Relaxed structures from a DFT study of Zr on W's site at the ⟨100⟩ edge dislocation in W (Im-3m)

They can include metastable forms and reference structures, such as a clean host or a free molecule. Learned potentials proposed many of the starting structures, and made any amorphous part.

The defect in the dipole's cell (W587Zr), relaxed in PBEsol with the first 382 atoms held:
588
Lattice="33.445 0 0 0.0809 31.2054 2.2307 0 0 8.9226" pbc="T T T"
W 15.821 0.064 2.232
W 12.425 0.322 2.232
W 24.232 1.835 2.231
W 20.968 1.888 2.232
W 27.504 1.912 2.231
W 30.802 2.045 2.232
W 17.658 2.068 2.232
W 0.664 2.185 2.232
W 3.999 2.333 2.232
W 14.274 2.309 2.232
W 7.396 2.539 2.232
W 10.779 2.627 2.232
W 22.636 4.068 2.231
W 25.859 4.076 2.231
W 19.402 4.161 2.232
W 29.096 4.163 2.231
W 16.137 4.323 2.232
W 32.348 4.284 2.231
W 2.171 4.414 2.232
W 12.809 4.541 2.233
W 5.481 4.56 2.232
W 8.957 4.834 2.232
W 21.084 6.326 2.231
W 24.266 6.288 2.231
W 27.449 6.329 2.231
W 17.896 6.437 2.232
W 30.641 6.422 2.231
W 0.392 6.541 2.232
W 14.69 6.59 2.232
W 3.595 6.667 2.232
W 11.393 6.681 2.233
W 6.807 6.814 2.232
W 22.718 8.534 2.231
W 25.854 8.534 2.232
W 19.59 8.608 2.232
W 28.993 8.598 2.231
W 16.487 8.743 2.232
W 32.126 8.707 2.232
W 1.792 8.837 2.232
W 13.454 8.913 2.232
W 4.85 8.987 2.232
W 7.802 9.185 2.233
W 10.563 9.183 2.232
W 21.205 10.814 2.231
W 24.3 10.77 2.231
W 27.401 10.803 2.231
W 18.135 10.932 2.232
W 30.495 10.9 2.231
W 0.12 11.032 2.232
W 15.109 11.109 2.232
W 3.159 11.185 2.232
W 12.132 11.34 2.232
W 6.156 11.366 2.233
W 9.147 11.52 2.232
W 22.769 13.034 2.231
W 25.846 13.027 2.231
W 19.71 13.134 2.232
W 28.918 13.105 2.231
W 31.969 13.237 2.232
W 16.683 13.304 2.232
W 13.679 13.516 2.232
W 21.245 15.331 2.231
W 24.306 15.262 2.231
W 27.367 15.314 2.231
W 30.408 15.446 2.232
W 18.22 15.505 2.232
W 15.21 15.702 2.232
W 22.773 17.513 2.232
W 25.827 17.508 2.231
W 28.854 17.647 2.232
W 19.751 17.691 2.232
W 16.747 17.902 2.232
W 24.283 19.686 2.232
W 27.274 19.84 2.231
W 21.297 19.866 2.232
W 18.321 20.097 2.232
W 22.867 22.024 2.232
W 25.628 22.022 2.231
W 19.975 22.294 2.232
W 16.943 22.464 2.232
W 26.622 24.393 2.232
W 22.036 24.525 2.231
W 18.74 24.617 2.232
W 24.471 26.372 2.232
W 27.949 26.646 2.232
W 20.621 26.665 2.232
W 17.293 26.883 2.232
W 22.651 28.58 2.232
W 26.033 28.667 2.232
W 19.156 28.898 2.232
W 29.43 28.874 2.232
W 15.771 29.138 2.232
W 24.314 30.817 2.231
W 21.004 30.885 2.232
W 27.634 30.936 2.232
W 17.608 31.142 2.232
W 30.98 31.095 2.232
W 14.101 0.205 4.463
W 22.601 1.844 4.462
W 25.863 1.861 4.462
W 19.317 1.969 4.462
W 29.15 1.976 4.462
W 32.454 2.115 4.462
W 15.971 2.182 4.463
W 2.324 2.257 4.463
W 5.684 2.424 4.463
W 12.457 2.529 4.462
W 9.075 2.605 4.463
W 21.022 4.102 4.462
W 24.245 4.059 4.462
W 27.475 4.113 4.462
W 17.77 4.238 4.462
W 30.719 4.221 4.462
W 0.532 4.348 4.462
W 14.488 4.428 4.463
W 3.808 4.481 4.462
W 7.179 4.674 4.463
W 10.594 4.912 4.462
W 22.674 6.297 4.462
W 25.855 6.3 4.462
W 19.489 6.374 4.462
W 29.042 6.37 4.462
W 16.29 6.512 4.463
W 32.237 6.48 4.462
W 1.988 6.603 4.462
W 5.187 6.731 4.463
W 13.061 6.655 4.463
W 8.479 6.904 4.462
W 24.284 8.525 4.462
W 21.151 8.563 4.462
W 27.423 8.559 4.462
W 30.56 8.65 4.462
W 18.032 8.67 4.462
W 0.24 8.77 4.463
W 14.951 8.826 4.463
W 3.329 8.908 4.463
W 11.968 9.009 4.462
W 6.335 9.067 4.464
W 9.197 9.36 4.463
W 22.75 10.782 4.462
W 25.85 10.777 4.462
W 28.95 10.845 4.462
W 19.666 10.865 4.462
W 16.614 11.014 4.463
W 32.033 10.962 4.462
W 1.644 11.107 4.463
W 13.614 11.212 4.463
W 4.661 11.273 4.463
W 7.637 11.475 4.463
W 10.658 11.481 4.463
W 24.307 13.019 4.462
W 21.236 13.073 4.462
W 27.384 13.057 4.462
W 18.192 13.211 4.462
W 30.446 13.166 4.462
W 0.043 13.313 4.463
W 15.179 13.408 4.463
W 12.176 13.619 4.463
W 22.773 15.28 4.462
W 25.84 15.273 4.462
W 19.729 15.409 4.462
W 28.889 15.375 4.462
W 16.715 15.603 4.463
W 24.299 17.484 4.462
W 21.254 17.587 4.462
W 27.344 17.567 4.462
W 18.251 17.799 4.463
W 22.772 19.725 4.462
W 25.793 19.731 4.462
W 28.769 19.934 4.463
W 19.815 19.994 4.463
W 16.815 20.193 4.462
W 24.233 21.846 4.462
W 27.095 22.14 4.462
W 21.462 22.197 4.463
W 18.479 22.38 4.463
W 24.951 24.303 4.463
W 28.242 24.476 4.462
W 20.368 24.551 4.462
W 17.139 24.695 4.463
W 22.834 26.295 4.463
W 26.25 26.533 4.463
W 18.942 26.778 4.462
W 24.354 28.601 4.462
W 20.972 28.678 4.463
W 27.746 28.783 4.462
W 17.459 29.025 4.463
W 22.663 30.819 4.462
W 25.969 30.86 4.463
W 19.329 31.001 4.462
W 29.31 31.017 4.463
W 15.821 0.064 6.694
W 12.425 0.322 6.694
W 24.232 1.835 6.693
W 20.968 1.888 6.693
W 27.504 1.912 6.693
W 30.802 2.045 6.693
W 17.658 2.068 6.693
W 0.664 2.185 6.693
W 3.999 2.333 6.693
W 14.274 2.309 6.694
W 7.396 2.539 6.694
W 10.779 2.627 6.694
W 22.636 4.068 6.693
W 25.859 4.076 6.693
W 19.402 4.161 6.693
W 29.096 4.163 6.693
W 16.137 4.323 6.693
W 32.348 4.284 6.693
W 2.171 4.414 6.693
W 12.809 4.541 6.694
W 5.481 4.56 6.694
W 8.957 4.834 6.694
W 21.084 6.326 6.693
W 24.266 6.288 6.693
W 27.449 6.329 6.693
W 17.896 6.437 6.693
W 30.641 6.422 6.693
W 0.392 6.541 6.693
W 14.69 6.59 6.693
W 3.595 6.667 6.693
W 11.393 6.681 6.694
W 6.807 6.814 6.693
W 22.718 8.534 6.693
W 25.854 8.534 6.693
W 19.59 8.608 6.693
W 28.993 8.598 6.693
W 16.487 8.743 6.693
W 32.126 8.707 6.693
W 1.792 8.837 6.693
W 13.454 8.913 6.693
W 4.85 8.987 6.694
W 7.802 9.185 6.694
W 10.563 9.183 6.694
W 21.205 10.814 6.693
W 24.3 10.77 6.692
W 27.401 10.803 6.693
W 18.135 10.932 6.693
W 30.495 10.9 6.693
W 0.12 11.032 6.693
W 15.109 11.109 6.693
W 3.159 11.185 6.693
W 12.132 11.34 6.693
W 6.156 11.366 6.694
W 9.147 11.52 6.694
W 22.769 13.034 6.693
W 25.846 13.027 6.693
W 19.71 13.134 6.693
W 28.918 13.105 6.693
W 31.969 13.237 6.693
W 16.683 13.304 6.693
W 13.679 13.516 6.694
W 21.245 15.331 6.693
W 24.306 15.262 6.693
W 27.367 15.314 6.692
W 30.408 15.446 6.693
W 18.22 15.505 6.693
W 15.21 15.702 6.693
W 22.773 17.513 6.693
W 25.827 17.508 6.693
W 28.854 17.647 6.693
W 19.751 17.691 6.693
W 16.747 17.902 6.693
W 24.283 19.686 6.693
W 27.274 19.84 6.693
W 21.297 19.866 6.693
W 18.321 20.097 6.693
W 22.867 22.024 6.693
W 25.628 22.022 6.692
W 19.975 22.294 6.693
W 16.943 22.464 6.693
W 26.622 24.393 6.693
W 22.036 24.525 6.692
W 18.74 24.617 6.693
W 24.471 26.372 6.693
W 27.949 26.646 6.693
W 20.621 26.665 6.693
W 17.293 26.883 6.693
W 22.651 28.58 6.693
W 26.033 28.667 6.693
W 19.156 28.898 6.693
W 29.43 28.874 6.694
W 15.771 29.138 6.694
W 24.314 30.817 6.693
W 21.004 30.885 6.693
W 27.634 30.936 6.693
W 17.608 31.142 6.693
W 30.98 31.095 6.693
W 14.101 0.205 8.925
W 22.601 1.844 8.924
W 25.863 1.861 8.924
W 19.317 1.969 8.924
W 29.15 1.976 8.924
W 32.454 2.115 8.924
W 15.971 2.182 8.924
W 2.324 2.257 8.924
W 5.684 2.424 8.925
W 12.457 2.529 8.924
W 9.075 2.605 8.925
W 21.022 4.102 8.924
W 24.245 4.059 8.924
W 27.475 4.113 8.924
W 17.77 4.238 8.924
W 30.719 4.221 8.924
W 0.532 4.348 8.924
W 14.488 4.428 8.925
W 3.808 4.481 8.924
W 7.179 4.674 8.924
W 10.594 4.912 8.924
W 22.674 6.297 8.924
W 25.855 6.3 8.924
W 19.489 6.374 8.924
W 29.042 6.37 8.923
W 16.29 6.512 8.924
W 32.237 6.48 8.924
W 1.988 6.603 8.924
W 5.187 6.731 8.925
W 13.061 6.655 8.925
W 8.479 6.904 8.924
W 24.284 8.525 8.924
W 21.151 8.563 8.924
W 27.423 8.559 8.924
W 30.56 8.65 8.924
W 18.032 8.67 8.924
W 0.24 8.77 8.924
W 14.951 8.826 8.924
W 3.329 8.908 8.924
W 11.968 9.009 8.924
W 6.335 9.067 8.925
W 9.196 9.36 8.925
W 22.75 10.782 8.924
W 25.85 10.777 8.924
W 28.95 10.845 8.924
W 19.666 10.865 8.924
W 16.614 11.014 8.925
W 32.033 10.962 8.924
W 1.644 11.107 8.925
W 13.614 11.212 8.924
W 4.661 11.273 8.925
W 7.637 11.475 8.925
W 10.658 11.481 8.925
W 24.307 13.019 8.924
W 21.236 13.073 8.924
W 27.384 13.057 8.924
W 18.192 13.211 8.924
W 30.446 13.166 8.924
W 0.043 13.313 8.925
W 15.179 13.408 8.924
W 12.176 13.619 8.925
W 22.773 15.28 8.924
W 25.84 15.273 8.924
W 19.729 15.409 8.924
W 28.889 15.375 8.924
W 16.715 15.603 8.924
W 24.299 17.484 8.923
W 21.254 17.587 8.923
W 27.344 17.567 8.923
W 18.251 17.799 8.923
W 22.772 19.725 8.923
W 25.793 19.731 8.923
W 28.769 19.934 8.923
W 19.815 19.994 8.923
W 16.815 20.193 8.923
W 24.233 21.846 8.923
W 27.095 22.14 8.923
W 21.462 22.197 8.924
W 18.479 22.38 8.923
W 24.951 24.303 8.924
W 28.242 24.476 8.923
W 20.368 24.551 8.923
W 17.139 24.695 8.923
W 22.834 26.295 8.924
W 26.25 26.533 8.923
W 18.942 26.778 8.923
W 24.354 28.601 8.923
W 20.972 28.678 8.924
W 27.746 28.783 8.923
W 17.459 29.025 8.923
W 22.663 30.819 8.923
W 25.969 30.86 8.923
W 19.329 31.001 8.923
W 29.31 31.017 8.923
W 2.449 0.113 2.232
W 5.795 0.272 2.232
W 9.116 0.391 2.233
W 1.557 13.391 2.232
W 4.576 13.557 2.233
W 7.603 13.696 2.233
W 10.658 13.692 2.232
W 33.436 15.603 2.232
W 3.02 15.758 2.234
W 6.063 15.887 2.233
W 9.125 15.942 2.234
W 12.185 15.874 2.232
W 31.871 17.813 2.232
W 1.458 17.968 2.232
W 4.51 18.091 2.229
W 13.72 18.071 2.232
W 7.584 18.17 2.228
W 10.662 18.171 2.233
W 30.269 20.021 2.232
W 33.305 20.173 2.232
W 2.928 20.301 2.228
W 15.296 20.275 2.231
W 6.027 20.39 2.226
W 9.135 20.433 2.229
W 12.228 20.392 2.232
W 28.577 22.22 2.231
W 31.633 22.37 2.232
W 1.292 22.498 2.234
W 4.414 22.606 2.202
W 13.844 22.599 2.232
W 7.598 22.674 2.201
W 10.723 22.672 2.234
W 29.832 24.541 2.232
W 33.034 24.667 2.232
W 2.781 24.787 2.228
W 15.535 24.77 2.232
W 5.982 24.89 2.224
W 9.172 24.923 2.228
W 12.349 24.881 2.233
W 31.257 26.794 2.232
W 1.079 26.924 2.232
W 14.029 27.046 2.232
W 4.332 27.053 2.229
W 7.573 27.141 2.229
W 10.796 27.141 2.232
W 32.764 29.023 2.232
W 2.625 29.163 2.234
W 5.926 29.3 2.233
W 12.463 29.319 2.232
W 9.199 29.373 2.234
W 0.781 0.038 4.463
W 4.118 0.191 4.463
W 7.461 0.348 4.463
W 10.768 0.389 4.463
W 3.068 13.474 4.463
W 6.086 13.637 4.463
W 9.131 13.721 4.463
W 31.922 15.523 4.463
W 1.505 15.681 4.463
W 4.539 15.828 4.463
W 13.701 15.796 4.463
W 7.591 15.93 4.463
W 10.658 15.924 4.463
W 30.361 17.732 4.463
W 33.386 17.893 4.462
W 2.983 18.041 4.463
W 15.238 17.995 4.462
W 6.045 18.138 4.463
W 12.194 18.132 4.463
W 9.122 18.188 4.463
W 31.782 20.099 4.463
W 1.386 20.241 4.463
W 4.46 20.327 4.463
W 13.767 20.341 4.463
W 7.598 20.396 4.463
W 10.689 20.423 4.463
W 30.098 22.299 4.462
W 33.181 22.437 4.463
W 15.4 22.537 4.463
W 2.854 22.555 4.464
Zr 6.007 22.65 4.463
W 12.287 22.644 4.463
W 9.161 22.683 4.463
W 31.437 24.605 4.463
W 1.181 24.728 4.463
W 13.944 24.834 4.463
W 4.36 24.867 4.464
W 7.6 24.939 4.464
W 10.767 24.912 4.463
W 29.62 26.727 4.463
W 32.897 26.86 4.463
W 2.711 26.985 4.463
W 15.661 26.969 4.463
W 5.955 27.103 4.463
W 9.185 27.148 4.464
W 12.409 27.106 4.463
W 31.103 28.951 4.463
W 0.972 29.094 4.463
W 4.279 29.234 4.463
W 14.114 29.238 4.463
W 7.567 29.349 4.463
W 10.831 29.366 4.463
W 32.646 31.171 4.462
W 2.449 0.112 6.693
W 5.795 0.273 6.694
W 9.116 0.39 6.694
W 1.557 13.391 6.694
W 4.576 13.557 6.694
W 7.603 13.696 6.694
W 10.658 13.692 6.694
W 33.436 15.603 6.694
W 3.02 15.758 6.693
W 6.063 15.887 6.694
W 9.125 15.942 6.693
W 12.185 15.874 6.694
W 31.871 17.813 6.693
W 1.458 17.968 6.694
W 4.51 18.091 6.698
W 13.72 18.071 6.693
W 7.584 18.17 6.698
W 10.662 18.171 6.694
W 30.269 20.021 6.693
W 33.305 20.173 6.693
W 2.928 20.301 6.698
W 15.296 20.275 6.693
W 6.027 20.39 6.701
W 9.135 20.433 6.698
W 12.228 20.392 6.693
W 28.577 22.22 6.693
W 31.633 22.37 6.694
W 1.292 22.498 6.693
W 4.413 22.607 6.725
W 13.844 22.599 6.694
W 7.598 22.674 6.726
W 10.723 22.672 6.693
W 29.832 24.541 6.694
W 33.034 24.667 6.694
W 2.781 24.787 6.699
W 15.534 24.77 6.693
W 5.981 24.89 6.703
W 9.172 24.923 6.699
W 12.349 24.881 6.694
W 31.257 26.794 6.693
W 1.08 26.924 6.694
W 14.029 27.046 6.693
W 4.332 27.053 6.698
W 7.573 27.141 6.698
W 10.796 27.141 6.694
W 32.763 29.023 6.693
W 2.626 29.163 6.692
W 5.926 29.3 6.694
W 12.463 29.32 6.694
W 9.199 29.373 6.693
W 0.781 0.038 8.923
W 4.118 0.191 8.924
W 7.461 0.348 8.925
W 10.767 0.389 8.925
W 3.067 13.474 8.924
W 6.086 13.636 8.925
W 9.131 13.722 8.925
W 31.922 15.523 8.924
W 1.505 15.681 8.924
W 4.539 15.825 8.925
W 13.701 15.797 8.924
W 7.591 15.928 8.925
W 10.658 15.925 8.924
W 30.361 17.732 8.924
W 33.385 17.893 8.924
W 2.981 18.035 8.924
W 15.238 17.995 8.924
W 6.045 18.138 8.925
W 12.195 18.132 8.924
W 9.124 18.183 8.925
W 31.783 20.099 8.924
W 1.393 20.243 8.924
W 4.477 20.347 8.924
W 13.765 20.341 8.924
W 7.58 20.417 8.924
W 10.681 20.424 8.925
W 30.1 22.299 8.924
W 33.189 22.437 8.924
W 15.398 22.537 8.924
W 2.87 22.556 8.925
W 6.006 22.647 8.925
W 12.279 22.644 8.925
W 9.145 22.682 8.925
W 31.439 24.604 8.924
W 1.19 24.728 8.925
W 4.385 24.848 8.925
W 13.942 24.834 8.924
W 7.576 24.92 8.925
W 10.759 24.912 8.925
W 29.62 26.726 8.924
W 32.896 26.859 8.924
W 2.708 26.99 8.925
W 15.661 26.969 8.924
W 5.955 27.105 8.925
W 12.41 27.105 8.924
W 9.187 27.153 8.925
W 31.104 28.951 8.924
W 0.973 29.093 8.924
W 4.278 29.237 8.924
W 14.113 29.238 8.924
W 7.568 29.352 8.925
W 10.831 29.366 8.925
W 32.646 31.171 8.924

The defect in the perfect supercell (W251Zr), relaxed in PBEsol with the first 46 atoms held:
252
Lattice="22.0824 0 0 11.0412 20.0759 0 0 0 8.9226" pbc="T T T"
W 11.041 2.231 0
W 11.041 6.692 0
W 9.464 8.923 0
W 12.619 8.923 0
W 15.773 8.923 0
W 20.505 11.153 0
W 23.66 11.153 0
W 26.814 11.153 0
W 22.082 13.384 0
W 22.082 17.845 0
W 11.041 0 2.231
W 11.041 4.461 2.231
W 9.464 6.692 2.231
W 12.619 6.692 2.231
W 7.887 8.923 2.231
W 11.041 8.923 2.231
W 14.196 8.923 2.231
W 18.928 11.153 2.231
W 22.082 11.153 2.231
W 25.237 11.153 2.231
W 20.505 13.384 2.231
W 23.66 13.384 2.231
W 22.082 15.615 2.231
W 11.041 2.231 4.461
W 11.041 6.692 4.461
W 9.464 8.923 4.461
W 12.619 8.923 4.461
W 15.773 8.923 4.461
W 20.505 11.153 4.461
W 23.66 11.153 4.461
W 26.814 11.153 4.461
W 22.082 13.384 4.461
W 22.082 17.845 4.461
W 11.041 0 6.692
W 11.041 4.461 6.692
W 9.464 6.692 6.692
W 12.619 6.692 6.692
W 7.887 8.923 6.692
W 11.041 8.923 6.692
W 14.196 8.923 6.692
W 18.928 11.153 6.692
W 22.082 11.153 6.692
W 25.237 11.153 6.692
W 20.505 13.384 6.692
W 23.66 13.384 6.692
W 22.082 15.615 6.692
Zr 0 0 0
W 3.171 0 -0.001
W 6.318 0 -0.001
W 9.465 0 0
W 12.617 0 0
W 15.764 0 0.001
W 18.911 0 0
W 4.743 2.232 0
W 7.89 2.232 0
W 14.192 2.232 0
W 17.34 2.233 0
W 1.601 2.262 0
W 20.481 2.263 0
W 3.155 4.46 0
W 6.31 4.463 0
W 9.464 4.462 0
W 12.618 4.462 0
W 15.772 4.464 0
W 18.927 4.461 0
W 22.082 4.471 0
W 4.734 6.695 0
W 7.888 6.693 0
W 14.195 6.694 0
W 17.348 6.695 0
W 20.504 6.695 0
W 23.66 6.694 0
W 6.31 8.922 0
W 18.927 8.924 0
W 22.082 8.924 0
W 25.238 8.923 0
W 7.886 11.152 0
W 11.041 11.152 0
W 14.196 11.152 0
W 17.35 11.154 0
W 9.463 13.382 0
W 12.619 13.381 0
W 15.775 13.381 0
W 18.929 13.383 0
W 25.235 13.383 0
W 28.389 13.381 0
W 11.041 15.605 0
W 14.196 15.615 -0.001
W 17.352 15.613 0
W 20.505 15.614 0
W 23.659 15.614 0
W 26.813 15.613 0
W 29.969 15.616 0
W 12.642 17.813 0
W 15.784 17.843 -0.001
W 18.931 17.844 0
W 25.233 17.844 0
W 28.381 17.844 0
W 31.522 17.814 0
W 4.743 0 2.229
W 7.89 0 2.23
W 14.191 0 2.231
W 17.338 0 2.23
W 3.162 2.235 2.235
W 6.313 2.232 2.231
W 9.465 2.231 2.231
W 12.617 2.232 2.231
W 15.769 2.232 2.231
W 18.92 2.235 2.235
W 22.082 2.243 2.239
W 4.734 4.463 2.231
W 7.888 4.462 2.231
W 14.194 4.463 2.231
W 17.348 4.463 2.231
W 20.503 4.471 2.235
W 23.662 4.471 2.235
W 6.311 6.693 2.231
W 15.772 6.693 2.231
W 18.926 6.694 2.229
W 22.082 6.697 2.231
W 25.238 6.693 2.229
W 17.35 8.924 2.231
W 20.504 8.924 2.23
W 23.66 8.924 2.23
W 26.815 8.924 2.231
W 6.309 11.152 2.231
W 9.463 11.152 2.23
W 12.619 11.152 2.23
W 15.774 11.152 2.231
W 7.885 13.383 2.229
W 11.042 13.38 2.231
W 14.198 13.382 2.229
W 17.351 13.383 2.231
W 26.813 13.383 2.231
W 9.462 15.606 2.235
W 12.62 15.605 2.234
W 15.775 15.613 2.231
W 18.929 15.614 2.231
W 25.235 15.614 2.231
W 28.389 15.613 2.231
W 11.041 17.833 2.239
W 14.203 17.841 2.234
W 17.354 17.844 2.231
W 20.506 17.845 2.231
W 23.658 17.845 2.231
W 26.81 17.844 2.231
W 29.961 17.841 2.235
W 1.6 0 2.262
W 20.482 0 2.262
W 0 0 4.461
W 3.154 0 4.462
W 6.31 0 4.462
W 9.464 0 4.461
W 12.617 0 4.462
W 15.772 0 4.461
W 18.928 0 4.461
W 1.579 2.244 4.461
W 4.735 2.232 4.461
W 7.888 2.231 4.461
W 14.194 2.232 4.461
W 17.348 2.232 4.461
W 20.503 2.243 4.461
W 3.157 4.466 4.462
W 6.311 4.463 4.461
W 9.464 4.462 4.462
W 12.618 4.462 4.461
W 15.771 4.463 4.462
W 18.925 4.466 4.461
W 22.082 4.473 4.461
W 4.734 6.694 4.461
W 7.888 6.693 4.462
W 14.195 6.693 4.462
W 17.349 6.694 4.461
W 20.503 6.698 4.461
W 23.661 6.697 4.461
W 6.31 8.922 4.461
W 18.927 8.924 4.461
W 22.082 8.925 4.461
W 25.238 8.923 4.461
W 7.886 11.153 4.461
W 11.041 11.151 4.461
W 14.197 11.153 4.461
W 17.351 11.153 4.461
W 9.462 13.379 4.461
W 12.62 13.378 4.461
W 15.775 13.382 4.461
W 18.928 13.383 4.461
W 25.236 13.383 4.461
W 28.39 13.382 4.461
W 11.042 15.603 4.461
W 14.198 15.61 4.461
W 17.352 15.613 4.461
W 20.505 15.614 4.462
W 23.659 15.614 4.461
W 26.812 15.613 4.461
W 29.967 15.61 4.461
W 12.62 17.833 4.461
W 15.775 17.844 4.461
W 18.929 17.844 4.461
W 25.235 17.845 4.461
W 28.389 17.844 4.461
W 31.545 17.832 4.461
W 1.601 0 6.661
W 4.744 0 6.692
W 7.891 0 6.691
W 14.191 0 6.692
W 17.339 0 6.694
W 20.482 0 6.661
W 3.162 2.235 6.687
W 6.313 2.232 6.692
W 9.465 2.231 6.692
W 12.617 2.231 6.692
W 15.769 2.232 6.692
W 18.921 2.235 6.688
W 22.082 2.243 6.684
W 4.734 4.463 6.692
W 7.888 4.463 6.692
W 14.194 4.463 6.692
W 17.348 4.463 6.692
W 20.503 4.471 6.688
W 23.661 4.47 6.688
W 6.31 6.693 6.692
W 15.772 6.693 6.692
W 18.926 6.694 6.694
W 22.082 6.696 6.692
W 25.238 6.693 6.693
W 17.35 8.924 6.692
W 20.505 8.924 6.692
W 23.66 8.924 6.692
W 26.815 8.924 6.692
W 6.309 11.152 6.692
W 9.463 11.152 6.692
W 12.619 11.151 6.692
W 15.774 11.152 6.692
W 7.885 13.383 6.693
W 11.041 13.379 6.692
W 14.197 13.382 6.693
W 17.351 13.383 6.692
W 26.813 13.383 6.692
W 9.462 15.605 6.688
W 12.62 15.605 6.688
W 15.775 15.613 6.692
W 18.929 15.613 6.692
W 25.235 15.614 6.692
W 28.389 15.613 6.692
W 11.041 17.833 6.683
W 14.203 17.841 6.687
W 17.354 17.844 6.692
W 20.506 17.845 6.692
W 23.658 17.845 6.692
W 26.81 17.845 6.692
W 29.962 17.842 6.688
